Calculated properties

At the GGA-PBE level, CsPbClBr2 [No. 123] (1 GPa) shows a volume of 39.5 Å³ per atom.
According to SevenNet-0 (machine-learned potential), SrFe2ZrO6 [No. 123] has a volume of 11.6 Å³ per atom.
At the LDA level, InSbNAs [P3m1] shows a volume of 21.8 Å³ per atom.
At the LDA level, PbH4 [No. 63] shows a volume of 10.6 Å³ per atom.
At the rev-vdW-DF2 level, PtVGeSi [No. 6] (biaxially strained by +3% in the (001) plane) shows a volume of 15.9 Å³ per atom.
According to GGA-PBE, Ba3HfTi2O9 [No. 99] has a volume of 13.8 Å³ per atom.
According to MACE-MPA-0 (machine-learned potential), ordered Hg0.75Zn0.25Se0.5Te0.25S0.25 [No. 6] (biaxially strained by -1% in the (001) plane) has a volume of 29.2 Å³ per atom.
At the GGA-PBE level, Cu2MgSiO4 [P-3m1] shows a volume of 11.0 Å³ per atom.
According to EAM (force field), beta-MgPd3 has a volume of 16.0 Å³ per atom.
According to GGA-PBE, Al4C2Ge [No. 160] (1.5 GPa) has a volume of 14.4 Å³ per atom.
According to PET-OMat-S (machine-learned potential), AsGa2AlN4 [P-4m2] (at 9 GPa) has a volume of 11.8 Å³ per atom.
At the GGA-PBE level, SiGe [Imm2] shows a volume of 23.4 Å³ per atom.